product complex formed when RhF6 is protonolyzed by HN(CH3)2 in the gas phase to Rh(N(CH3)2)F5 and HF, quartet | ωB97M-V//ωB97X-D3(BJ) (remark: not checked against measurements) | ΔH_298 with respect to the isolated reactants: -317.8 kJ/mol
a-InGaZnO4 with OH coverage of 6.9 nm⁻², surface O atom (bonded to 2 Ga, and to Ta of the adsorbate; 1.5 Å below the adsorbate-free surface's top heavy atom) beside the adsorbed product of the step O-Ta(NtBu)(NEt2)2* + H2O → O-Ta(NtBu)(NEt2)(OH)* + HNEt2 (earlier: Ta(NtBu)(NEt2)3 binds at O-H and loses NEt2 as HNEt2), coverage 0.86 per nm² | r2SCAN ΔSCF on r2SCAN+rVV10 geometries (remark: its lab check passed, but had no case like this; one small patch, and a learned potential made the glass; the surface is metastable, as it has a lower form; the product may have lower forms) | binding energy Eb of the oxygen 1s level with respect to the vacuum level of the surface without adsorbates (calibrated to one measured line): 535.26 eV | O 1s binding energy shift relative to the substrate peak: 0.72 eV | initial-state contribution to the O 1s core-level shift relative to the substrate peak: 0.26 eV | O 1s core-level shift from the substrate line (final-state part only): 0.46 eV
reaction C2H2* → 2 CH* on Si/Ti-terminated C54-TiSi2(131) (axes a < b < c) | RPBE//rev-vdW-DF2 (remark: not checked against measurements) | reaction energy with each species adsorbed separately: 0.13 eV
clean TiC(100) surface with an adsorbed Pd_3 cluster, unreacted with the surface | RPBE (remark: the same calculation in r2SCAN+rVV10 missed its lab check) | flat-lying to heaped or upright conversion energy: 1.44 eV
glassy GeS2, reaction S-S + CH3OH → S-OCH3 + H-S of one molecule with one S-S bond, at one 2.05 Å bond picked as typical, with the attacked S bonded to 1 S and 1 Ge, and the leaving S to 1 S and 1 Ge at an angle of 101° to the bond | transition-state theory on r2SCAN+rVV10 (remark: not checked against measurements; a learned potential made the glass; may be several orders of magnitude too high; the highest of 2 saddles; no tunnelling or back reaction) | log10 of the first-order rate constant in s⁻¹ at 25 °C for a molecule adjacent to the bond: -30.7 | log10 of the reaction rate per bond in s⁻¹ at 25 °C, in equilibrium with the gas at 1 bar: -35.6
antipolar orthorhombic (Pbca) ZrO2 with Al on 12.5% of the cation sites and compensating vacancies on 3.12% of the O sites, with the dopants filling adjacent cation planes in turn, normal to the polar phase's a axis, stress-free, Zr28Al4O62 cell | HSE06 on r2SCAN+rVV10 geometries (remark: not checked against measurements; the polar phase is strongly distorted) | shift of the highest occupied level from its position in the polar Pca2_1 phase, using anion alignment: 0.11 eV | CBM relative to the polar Pca21 phase's CBM, anion-aligned: -0.10 eV
Si (Fd-3m, cubic), Nb dopant on the Si lattice site at the positive (interstitial) Frank partial, Burgers vector 1/3⟨111⟩, line along ⟨110⟩, fault plane (111), core structure: 5/7 ring, with every atom fourfold, one defect per 15.4 Å of line | r2SCAN | shortest interatomic distance from Nb in the bulk crystal (charge state 0): 2.51 Å | net charge on the niobium atom from Löwdin population analysis, for the bulk defect with total charge 0: 0.60 e | Hirshfeld magnetic moment of Nb in the bulk in charge state 0: 0.73 μ_B | bulk defect relaxation volume (q = 0): 10.0 Å³
a-In–Ga–Zn–O with cation ratio In:Ga:Zn = 4:1:1, O atom (neighbours In at 2.10 Å (which has 4 O), Zn at 2.13 Å (5 O), In at 2.27 Å (6 O), In at 2.29 Å (4 O); 3.31 Å from the defect) at an O vacancy with one H 3.5 Å away (charge 0; as H on metal; the missing O was bonded to 2 In, 1 Ga and 1 Zn; the metals nearest to the vacant site are Zn at 1.9 Å, In at 1.9 Å, Zn at 2.7 Å, In at 2.7 Å and In at 3.5 Å) | r2SCAN (remark: a learned potential made the glass; it may ionize in a larger cell; this form is never the stable one in HSE06) | s-like net spin within the atom's PAW radius: 0.007 electrons | p-orbital spin population in the atom's PAW sphere: 0.049 electrons